Calculated properties

1. Ca<sub>2</sub>Y<sub>2</sub>Au<sub>3</sub> in R-3m, neutral calcium vacancy defect (Vac<sub>Ca</sub>), 28-atom cell, from the pure elements: MACE-MPA-0 (machine-learned potential) ΔE<sub>f</sub> 1.6 eV